bare (0001)-oriented cobalt surface, surface Co atom (bonded to 9 Co, and to F of the adsorbate; level with the adsorbate-free surface's top heavy atom; one of 6 alike) beside reacted NF3 (split into N (on Co) and 3 × F (on Co)), adsorption density 1.19 nm⁻²
functional: r²SCAN on r²SCAN+rVV10 geometries
remark: other products may be lower
Bader charge on Co in the ground state: 0.20 e
final-state Bader charge of Co, including the core-hole charge: 0.06 e
ground-state μ_spin(Co): 1.96 Bohr magnetons
Co atomic spin moment (core-hole state): 0.61 Bohr magnetons
peak-to-peak variation of the initial-state cobalt 2p3/2 shift among like atoms: 0.05 eV

pristine CoSi2(111) terminated by a complete Si–Co–Si triple layer, surface Co atom (bonded to 6 Si, and to C and Al of the adsorbate; 0.1 Å below the adsorbate-free surface's top heavy atom) beside intact adsorbed AlMe3, adsorption density 0.91 nm⁻²
functional: r²SCAN on r²SCAN+rVV10 geometries
remark: at best metastable, as a reacted form is lower
Bader charge on Co in the ground state: -0.59 e
final-state Bader charge of Co, including the core-hole charge: -0.39 e